Calculations on N on O's site in Ag2SeO4 (Fddd) with r2SCAN+rVV10, against HSE06's band edges yield a depth of the defect's deepest level from the nearer band edge of 1.03 eV and a donor transition level below the conduction band minimum of 1.03 eV.

With a hydrogen-like model (on r2SCAN+rVV10's band mass), we obtain for substitutional Pb on the Bi site (Pb_{Bi}) in Bi2MgTe4 (R-3m) (remark: a hydrogen-like estimate) a depth of the defect's deepest level from the nearer band edge of 0.00 eV and a depth of the impurity acceptor level above the top of the valence band of 0.00 eV.